| compound | space group | case | theory | remark | result |
|---|---|---|---|---|---|
| bixbyite Y$_{2}$O$_{3}$ | - | copper substitutional on yttrium, charge +2, spin 1, on the Y site with 6 O at a mean 2.28 Å, about C1 symmetry, nucleus: Y with 6 O at 2.18 to 2.36 Å, 2.27 Å from the atom with the most spin | DD-PBE0 on HSE06 geometries | a lower, rearranged state exists | site spin magnetisation (Voronoi-cell integration) -0.011 electrons |
| rhombohedral AlLaO$_{3}$ | - | platinum substitutional on lanthanum, with the pure elements as reservoirs | rev-vdW-DF2 with HSE06 band edges | not checked against measurements | defect formation energy E^f for a mid-gap Fermi level 10.77 eV; equilibrium charge state for a mid-gap Fermi level -1 e |
| inward C diffusion at stepped Rh(211) | - | 1.4 C atoms/nm², from its most stable site on the surface to that up to 2.15 Å deep | RPBE + harmonic transition-state theory on rescaled rev-vdW-DF2 geometries and vibrations | the same calculation in rev-vdW-DF2 missed its lab check | decimal logarithm of the rate constant k in reciprocal seconds at 200 °C -2.3; decimal logarithm of the rate constant k in reciprocal seconds at 300 °C 0.3; decimal logarithm of the rate constant k in reciprocal seconds at 400 °C 2.2 |
| antipolar orthorhombic (Pbca) Hf0.5Zr0.5O2 with Se on 3.12% of the anion sites | - | stress-free, one quasi-random Hf16Zr16O62Se2 cell | DFT-PBEsol | not checked against measurements | pseudocubic lattice parameter, shortest axis 5.056 Å; b$_{pc}$ (a$_{pc}$ ≤ b$_{pc}$ ≤ c$_{pc}$) 5.086 Å; largest pseudocubic lattice parameter 5.274 Å |
| 2H-WS$_{2}$ | - | niobium–hydrogen defect pair ($\mathrm{Nb_{W}}$–$\mathrm{H_{i}}$), 2H polytype, at the measured lattice, charge 0, C2v symmetry | DFT-PBEsol | - | mean H–W distance (defect H to 2 W neighbours) 1.839 Å |
| boundary diffusion of Ag along the commensurate (coincidence) Cu(111)/3C-SiC(111) interface, Si termination | - | matched at 13:9 surface cells, rotated by 13.9°, SiC strained by -1.4% and -1.4% | DFT-PBEsol | the same calculation in r2SCAN missed its lab check; an idealized interface | diffusion activation energy along [-101], including any defect formation 1.67 eV; diffusion activation energy along [1-21], including any defect formation 1.67 eV; activation energy in the easiest direction minus the bulk value -0.25 eV; lowest grain-boundary diffusion activation energy relative to bulk, including the segregation energy -0.31 eV |
| baddeleyite-type HfO$_{2}$ | - | fluorine–niobium defect pair ($\mathrm{F_{O}}$–$\mathrm{Nb_{Hf}}$), charge -1, spin 1/2, on the O site with 3 Hf at a mean 2.08 Å, about C1 symmetry, nucleus: O with 3 Hf at 2.12 to 2.20 Å and 1 Nb at 2.28 Å, 2.28 Å from the atom with the most spin | hybrid DFT (HSE06) | this charge is never the stable one | isotropic ¹⁷O hyperfine constant A$_{iso}$ 2.33 MHz; anisotropic ¹⁷O hyperfine coupling constant b (A∥ = a + 2b) -3.46 MHz; ¹⁷O quadrupole coupling constant -1.02 MHz; quadrupolar asymmetry parameter η$_{Q}$ 0.07; site spin magnetisation (Voronoi-cell integration) 0.044 electrons; PAW-sphere p spin population of the atom 0.009 electrons |
| Al$_{2}$O$_{3}$/Ga-terminated GaAs(001) | - | O atom (bonded to 1 Ga at 1.81 Å, 1 Al at 1.83 Å and 1 Mg at 1.94 Å; bonded to the added Mg; 0.3 Å into the amorphous Al2O3 from the interface) at a Ga dangling bond (backed by two As and one O) with Mg in place of the Ga (charge +2; 0.2 Å into the amorphous Al2O3 from the interface) in a stack | r²SCAN ΔSCF on HSE06 geometries | atoms' shifts narrowly missed their lab check; one small model of the interface; includes a wider rearrangement of the stack; atoms move off their sites; the defect has rebonded away from its first site | ΔE$_{B}$(O 1s) referenced to the average line position inside the a-Al$_{2}$O$_{3}$ layer without the defect -0.75 eV |
| interstitial H in amorphous In-Zn oxide (In:Zn = 1:1) | - | 162-atom sample no. 1 | HSE06 (relaxed in HSE06) + transition-state theory with r²SCAN prefactors | a learned potential made the glass; the activation energy is too high, to judge by measurements | log10 D (cm²/s) at 100 °C, q = +1 -16.0; log10 D (cm²/s) at 200 °C, q = +1 -13.0; log10 D (cm²/s) at 300 °C, q = +1 -11.1; log10 D (cm²/s) at 400 °C, q = +1 -9.7 |
| Fe-doped rocksalt GaN with 8.33% of the cation sites substituted | - | stress-free, one quasi-random Ga44Fe4N48 cell | r²SCAN+rVV10 | an electronic state is unsure | volume per cation 18.72 Å^3; total spin magnetic moment per cell, from a ferromagnetic starting configuration 20 μ_B |
| the gas-phase dissociation InMe2(iPr-amd) → InMe(iPr-amd) + CH3 | - | iPr-amd: N,N'-diisopropylacetamidinato | ωB97M-V//ωB97X-D3(BJ) | not checked against measurements | D_0 2.85 eV |
| 4H-SiC | - | sulfur–carbon defect pair ($\mathrm{S_{C}}$–$\mathrm{C_{i}}$), on the hexagonal site of C, net spin 1 μB at charge +1 and 0 μB at charge 0, in a metastable form at charge +1 | DD-r²SCAN | it has rearranged away from the named sites; other motions may carry the capture; one vibration describes it poorly; such barriers missed their lab check, and real ones can be far lower | Marcus-theory energy barrier to electron capture, initial charge +1 0.73 eV |
| unmodified niobium (110) | - | ordered monolayer of the amine C12H27N (R-NH2 → RNH2*, R = dodecyl), 5.21 molecules per nm², 2 per cell | rev-vdW-DF2 | this kind of calculation missed its lab check; such changes were mostly too negative | change in work function after coating (Δφ) -2.79 eV |
| Mn substituting for Al at the Σ5 (310)[001] symmetric tilt grain boundary in θ-CuAl2 | - | 2.2 solute atoms per nm² | PBEsol + Landauer transport | the same calculation in r2SCAN missed its lab check on pure metals' clean boundaries; may include another fault beside the boundary; what a magnetic solute adds depends strongly on the functional; may not be converged | ΔRA relative to the clean boundary 0.2 fΩ m²; specific resistance 0.647 fΩ m²; mean probability of electron backscattering at the interface 38.2 %; Landauer conductance per unit area 0.5907 ×10¹⁵ S/m² |
| non-crystalline In-Ga oxide of metal composition In:Ga = 1:2 | - | Ga atom (neighbours O at 1.81, 1.95 and 1.96 Å; H at 1.54 Å; nearest metal Ga at 3.11 Å; 1.54 Å from the defect) at an O vacancy holding one H (charge -1; as H on metal; the missing O was bonded to 3 Ga; nearest metals Ga at 1.9 Å, Ga at 2.2 Å, Ga at 2.5 Å, Ga at 2.5 Å and Ga at 2.9 Å) | LAK on r²SCAN geometries | such values missed their lab check; a learned potential made the glass; metals trap two of the electrons, and in HSE06 such forms are almost never as stable as charge +1; includes a lasting rearrangement of the glass | ⁷¹Ga quadrupole coupling constant (C_Q) -39.1 MHz; η$_{Q}$ 0.40 |
| bilayer of WSiGeN4 (N-Si-N-W-N-Ge-N from the bottom) on WSiGeN4 (N-Ge-N-W-N-Si-N from the bottom) in AbBcBbA BaAcAaB stacking | - | sites lettered from the bottom, anions in capitals | HSE06 on r²SCAN+rVV10 geometries | not checked against measurements | vacuum-aligned VBM at Γ (upper-side vacuum) -5.807 eV; VBM weight on layer 1 from the bottom 50 %; VBM weight on layer 2 from the bottom 50 %; conduction band edge at K with respect to the vacuum level above the slab -3.634 eV; layer 1 contribution to the CBM (layers counted from the bottom) 50 %; layer 2 contribution to the CBM (layers counted from the bottom) 50 % |
| diamond (C) | - | substitutional lithium, charge 0, spin 3/2, about C3v symmetry, nucleus: C with 3 C at 1.49 Å and 1 Li at 1.78 Å, 2.93 Å from the atom with the most spin, mean of 3 alike | hybrid DFT (HSE06) | - | carbon-13 contact hyperfine coupling 35.3 MHz; ¹³C anisotropic hyperfine parameter b (A∥ = a + 2b) 18.0 MHz; site spin magnetisation (Voronoi-cell integration) 0.440 electrons; N$_{s}$↑ − N$_{s}$↓ in the atom's PAW sphere 0.024 electrons; PAW-sphere p spin population of the atom 0.290 electrons |
| Mo(110), with half a layer of O in threefold hollows (2×1) | - | one impact of a neutral 35 eV Ar atom, incident along the normal, aimed at a point 0.1 Å from the highest Mo atom, on a line that passes 1.77 Å from O 1.1 Å above the top and 1.78 Å from O 1.1 Å above the top, slab at 0 K, depths below the host's highest atom, negative above it | r²SCAN molecular dynamics | one trajectory, not a mean | slab KE at t = 1 fs 0.00 eV; slab KE at t = 6 fs 0.00 eV; slab KE at t = 11 fs 0.01 eV; slab KE at t = 16 fs 0.14 eV; slab KE at t = 22.4 fs 1.94 eV; slab KE at t = 24.7 fs 5.30 eV |
| unmodified palladium (111) | - | ordered monolayer of the phosphonic acid C4H11O3P (R-PO(OH)2 → RPO3H* + ½ H2, R = butyl), 3.81 molecules per nm², 1 per cell | optB88-vdW on rev-vdW-DF2 geometries | this kind of calculation missed its lab check; r2SCAN+rVV10's magnetism here may be an artefact; such changes were mostly too negative; noisy by about 0.05 eV | change in work function after coating (Δφ) -1.18 eV |
| dimerized Ge(100)-(2×1) with one terminal Ge-H bond per dimer atom | - | etch step (*Ge)2(*GeH)GeCl + HCl(g) → (*Ge)(*GeH)GeCl2 + *GeH (HCl breaking the Ge-Ge back bond), 1.28 nm² cell | r²SCAN+rVV10 | - | new Ge-Cl bond length in the product 2.19 Å; new Ge-H bond length in the product 1.54 Å |
| HI* decomposition into H* + I* on aluminum/iridium-terminated IrAl(110) with 4.9 I per nm² already adsorbed | - | 1.02 nm² cell | harmonic transition-state theory on rev-vdW-DF2 | this method missed its lab check on clean surfaces' barriers | log₁₀ of the forward rate constant k$_{f}$ (s⁻¹) at 200 °C 11.8; log₁₀ of the forward rate constant k$_{f}$ (s⁻¹) at 300 °C 12.0; log₁₀ of the forward rate constant k$_{f}$ (s⁻¹) at 400 °C 12.2; log10 of the site-normalized backward rate constant in s⁻¹ at unit coverages, 300 °C 3.5 |
| amorphous In-Ga-Zn oxide (In:Ga:Zn = 2:1:2) | - | metal atom (of those within 4 Å) whose 1s level changes most at interstitial H (charge +1) | r²SCAN ΔSCF | not checked against measurements; a learned potential made the glass; without the cell's charged background, about 0.2 eV higher per unit of positive charge; some sites aren't minima in HSE06; some sites include a lasting rearrangement of the glass | mean Zn 2p core-level binding-energy shift over 14 Zn sites (relative to the Zn mean in the defect-free film) 0.05 eV; min. ΔBE(Zn 2p) (14 Zn sites, vs. mean Zn BE of the defect-free film) -0.70 eV; highest Zn 2p core-level shift among 14 Zn sites, relative to the mean Zn 2p binding energy of the defect-free film 0.63 eV |
| ZrHfO$_{4}$ | Pc, no. 7 | lanthanum–tantalum defect pair ($\mathrm{La_{Hf}}$–$\mathrm{Ta_{Hf}}$), polar orthorhombic phase, Hf and Zr in alternate (001) planes, charge -1, spin 1/2, about C1 symmetry, nucleus: La with 8 O at 2.22 to 2.96 Å, part of the defect, 3.79 Å from the atom with the most spin | hybrid DFT (HSE06) | hardly checked against measurements for such a metal; the isotropic part lacks core polarization | smallest-magnitude principal value of the HFC tensor A(¹³⁹La) -1.11 MHz; intermediate-magnitude principal value of the ¹³⁹La hyperfine tensor -3.56 MHz; ¹³⁹La A-tensor principal component (largest in magnitude) -3.80 MHz |
| Si(SiH$_{3}$)$_{3}$-SiH$_{3}$ + ClO⁻ reaction in water (Si–Si bond oxidation, silicon cluster model) | - | 3 further explicit waters, etchant at 1 mol/L, multistep oxidation | ωB97M-V/SMD//B3LYP-D4 | this method missed its lab check; the change with temperature is unreliable; only the oxidant's O transfer was searched, and its Cl transfer may be much faster | maximum Gibbs energy rise from the reactants or any minimum to a later transition state at 80 °C 64.6 kJ/mol; log10 of the Eyring rate constant per bond (s⁻¹) at 80 °C and 1 M etchant 3.3 |